First-principles data

tetragonal SrTiO3 [I4/mcm], Ir on Ti's site, charge -1, atom: Ti with 6 O at 1.88 to 1.98 Å, 3.9 Å from the defect by r2SCAN -> Bader charge of Ti (ground state) 2.27 e, change in the Bader charge of Ti (from the perfect crystal) -0.02 e